Computed values

According to r2SCAN+rVV10, monoclinic WTi$_{2}$O$_{7}$ in P2$_{1}$, #4 has a theoretical band-gap energy of 2.10 eV.
At the r2SCAN meta-GGA level, the (100) facet of orthorhombic CoMnB in Fmmm, #69 shows an E$_{vac}$ − E$_{F}$ of 4.98 eV.
According to r2SCAN+rVV10, orthorhombic Nb$_{2}$TaTe$_{5}$ in Pnma, #62 has a ΔE$_{f}$ of -0.50 eV atom⁻¹.
According to r2SCAN meta-GGA, orthorhombic ZnBaO in Cmcm, #63 has a ΔE$_{f}$ of -1.76 eV atom⁻¹.
According to r2SCAN meta-GGA, tetragonal AlBaNaTeO$_{6}$ in P4/nmm, #129 has a total magnetic moment per atom of 0.00 μ_B/atom.
According to r2SCAN meta-GGA, tetragonal InMnAs in P4/nmm, #129 has a total magnetic moment per atom of 0.00 μ_B/atom.
At the PBEsol+DMFT at 600 K with a fixed double counting, paramagnetic level, rhombohedral Al$_{3}$Pd$_{4}$Sc in R-3m, #166 shows a DMFT gap in the paramagnetic phase of 0.0 eV, an effective mass enhancement from dynamical mean-field theory of 1.01, a Sommerfeld parameter γ per f.u. in dynamical mean-field theory (DMFT) of 7.1 mJ/(mol K²), a largest instantaneous local magnetic moment along one axis from DMFT of 0.72 μB and a largest dynamically screened local magnetic moment along a single axis in the paramagnetic phase (DMFT) of 0.02 μB.
According to r2SCAN+U, monoclinic AlCoO$_{3}$ in C2/m, #12 has a ΔE$_{f}$ of -2.22 eV atom⁻¹.
According to r2SCAN meta-GGA, cubic Al$_{4}$Mn in Im-3m, #229 has a G-modulus of 60 GPa and a tensile modulus of 144 GPa.
At the r2SCAN+U level, Si5O6 in P-4m2 shows a ΔE$_{f}$ of -2.35 eV atom⁻¹.
At the r2SCAN meta-GGA level, tetragonal TiBa$_{2}$Ge$_{2}$O$_{8}$ in P4bm, #100 shows a crystal density of 4.79 g/cm^3, a decomposition energy (negative if stable) of 11 meV atom⁻¹ and an atomisation energy per atom of 5.68 eV atom⁻¹. When it is measured, the density is 4.89 g/cm³ (fresnoite type, powder, X-ray).
At the r2SCAN meta-GGA level, hexagonal Rh$_{2}$Co in P6$_{3}$/mmc, #194 shows a crystal density of 11.28 g/cm^3, a decomposition energy (negative if stable) of 32 meV atom⁻¹, an atomisation energy per atom of 5.19 eV atom⁻¹ and a total density of states (TDOS) at E$_{F}$ of 0.81 per eV per atom.